First-principles data

## gas-phase reaction Si(NMe2)3(OEt) → Si(NMe2)3(OH) + C2H4
CCSD(T)//PBE0-D3(BJ) results
remark: not checked against measurements
reaction enthalpy ΔHr at T = 298 K: 55.3 kJ mol⁻¹

## Sc-doped wurtzite AlN with Sc on 27.1% of cation sites, (0001) film under -1% biaxial strain, one quasirandom Al35Sc13N48 supercell, lowest of the unconstrained polarization-reversal paths found, 48 f.u. reversed
r2SCAN results
remark: not checked against measurements
energy barrier to polarisation reversal, ΔEb: 78.7 meV per formula unit

## amorphous SiO2 with 4.1 OH per nm², reaction O-H* + Si2H6 → O-SiH2(SiH3)* + H2, 1.45 nm² cell, gas at 10 Pa
transition-state theory on rev-vdW-DF2//r2SCAN+rVV10 results
remark: not checked against measurements; one patch of a glass that a learned potential made; the slab has a lower form
common logarithm of k_des in s⁻¹ for the volatile product at 250 °C: 12.5

## phosphosilicate glass with one P to eight Si (modelled as Si32P4O74), reaction Si-O + HBr → Si-Br + H-O of one molecule with one Si-O bond, at one 1.63 Å bond picked for a low transition state, with the attacked Si bonded to 4 O, and the leaving O to 2 Si at an angle of 126° to the bond
r2SCAN+rVV10 results
remark: this method missed its lab check on reaction energies; the glass is a bond-switching model; the attacked bond doesn't fully break
energy of reaction from the separated gas molecule and glass, negative when energetically favored: 0.30 eV

## H-terminated Si(111) (initially one H per surface Si) with 7.8 H atoms per nm² replaced by F, recoil ejection of F from the surface, T = 0 K, cell area A = 1.15 nm², E_recoil = 6.778 eV, outward and ⊥ surface, outermost F bound to 1 surface Si, single trajectory
r2SCAN molecular dynamics results
potential energy change ΔV at 6.83 fs along the trajectory: 1.76 eV
potential energy change ΔV at 15.28 fs along the trajectory: 3.55 eV
potential energy change ΔV at 24.37 fs along the trajectory: 4.61 eV
potential energy change ΔV at 38.71 fs along the trajectory: 5.49 eV
potential energy change ΔV at 57.13 fs along the trajectory: 5.91 eV

## Ga-doped wurtzite Al0.75Sc0.25N with Ga on 16.7% of cation sites, (0001) growth plane, +3% biaxial strain, disorder represented by a single quasi-random Al28Sc12Ga8N48 supercell
HSE06 on r2SCAN+rVV10 geometries results
remark: this method missed its lab check
calculated energy band gap (counting any defect levels): 4.21 eV

## NiAl(110)/3C-SiC(111) CSL heterointerface (Si-terminated SiC) with interstitial B, one solute per 1.16 nm² of interface, lattice-matched at 10:14 surface cells with a 10.9° twist, mismatch strain of 1.4% and -0.6% taken up by SiC
r2SCAN results
remark: not checked against measurements; an idealized interface, with no sites tried inside the SiC
ground-state-site segregation energy from an interstitial site in bulk NiAl (negative if energetically favourable): -2.93 eV

## Si monovacancy near the interface between Si3N4 and Si(001), Si side of interface 2, 9.3 Å in, site bound to 4 Si
r2SCAN results
remark: one site in one model; a nearby site is lower; a lower state of another sort isn't counted; the same calculation in HSE06 missed its lab check
+1/0 trap level above the silicon valence band edge: 0.01 eV